First-principles data

Q: What does r2SCAN+rVV10 give for CsHg₂Br₅ [P2₁/m]?
A: The mean electron mass is 0.38 electron masses.

Q: What does r2SCAN + spin-orbit coupling give for ThPa₂O₇ [R3̄m]?
A: The valence spin splitting is 0.00 meV, the valence spin splitting coefficient α is 0.00 eV Å, the conduction spin splitting is 0.00 meV and the conduction spin splitting coefficient α is 0.00 eV Å.

Task: estimate the r2SCAN result for TlBa₂TaO₆ [I4/m].
Answer: mean Bader charge (Tl) 1.66 e, mean Bader charge (Ba) 1.60 e, mean Bader charge (Ta) 2.98 e and mean Bader charge (O) -1.31 e

Task: estimate the r2SCAN+U+rVV10 result for RbMgMoCl₆ [P312].
Answer: field gradient Vzz (Cl) 9.28 ×10²¹ V/m², field gradient's asymmetry (Cl) 0.85, quadrupole coupling size (Cl) 18.3 MHz and highest NQR line (Cl) 10.2 MHz

Q: What does r2SCAN give for K₃TeF₇ [Cm]?
A: The electron density of states mass is 2.9 m_e, the effective density of conduction states at 300 K is 1.2e+20 per cm³, the distance to the next conduction band is 0.46 eV, the hole mass is 8.0 m_e, the hole density of states mass is 8.0 m_e and the effective density of valence states at 300 K is 5.7e+20 per cm³.

Q: What does r2SCAN give for ordered K₀.₇₅Na₀.₂₅Si [P2₁/c]?
A: The volume is 30.7 Å³ per atom.

Task: estimate the r2SCAN result for Y2NiPt [Pmc21] (remark: metallic, and in good metals electrons carry most of the heat).
Answer: bulk over shear modulus 3.58, longitudinal sound speed 3.94 km/s, transverse sound speed 1.78 km/s, mean sound speed 2.01 km/s, Debye temperature 216 K and minimum lattice thermal conductivity 0.55 W/(m K)

Task: estimate the r2SCAN+U result for Li₁₂Mo₅O₁₇ [P1̄].
Answer: energy above hull 28 meV/atom and density 4.42 g/cm³